{"compound": "the reaction CH3CC* → CH3C* + C* on Ru(10-11)", "method": "harmonic transition-state theory on r²SCAN+rVV10//rev-vdW-DF2", "remark": "the same calculation in rev-vdW-DF2 missed its lab check on barriers", "log10(k_1/s⁻¹), forward step, T = 200 °C": 7.8, "log10(k_1/s⁻¹), forward step, T = 300 °C": 8.8, "log10(k_1/s⁻¹), forward step, T = 400 °C": 9.5, "log10 of the site-normalized backward rate constant in s⁻¹ at unit coverages, 300 °C": -0.9}
{"compound": "zinc-blende GaAs", "system": "substitutional Mn on the Ga site", "method": "DFT (r2SCAN)", "manganese Bader net charge at a total defect charge of 0 [e]": 0.93, "manganese Bader net charge at a total defect charge of -1 [e]": 0.93}
{"compound": "bare Si(100) in the p(2×2) buckled-dimer reconstruction", "system": "B atom (in B2H6; bonded to 4 H) of reacted B2H6 (rearranged), surface coverage 0.85 nm⁻²", "method": "HSE06 ΔSCF on r²SCAN+rVV10 geometries", "remark": "its lab check passed, but had no case like this; other products may be lower", "B 1s binding energy (referenced to the vacuum level of the adsorbate-free surface, calibrated to one measured line) [eV]": 194.11}
{"compound": "the gas-phase reaction MoH2Cp2 + Si(OH)(OSiH3)3 → MoHCp2(OH) + SiH(OSiH3)3", "system": "second reactant: a molecular model of a lone silanol; surface modeled: silica", "method": "PBE0-D3(BJ)//ωB97X-D3(BJ)", "remark": "not checked against measurements", "activation enthalpy at 298 K relative to the separated reactants on the singlet surface [kJ mol⁻¹]": 175.0}